Simulation summary

| Formula | Symmetry | Case | Method | Result |
|---|---|---|---|---|
| Sc$_2$InN$_3$ | Immm | -3.6% axial strain along [100] at fixed cross-section | AM05 | m$_e$* 0.39 m_0 |
| ZrTiO4 | Cmmm | -1% biaxial strain in the (001) plane | PET-MAD-S 1.6 (machine-learned potential) | E$_{strained}$ − E$_{unstrained}$ 2.717 meV atom⁻¹; average in-plane stress (σ$_{xx}$ + σ$_{yy}$)/2 (tensile > 0) -3.791 GPa |